Simulation summary

When Y_C in 3C-SiC is calculated with r²SCAN, the distance from the Y atom to its nearest neighbour, Si (charge 0) is 2.45 Å and the displacement of the Y atom from the lattice site (charge 0) is 0.95 Å.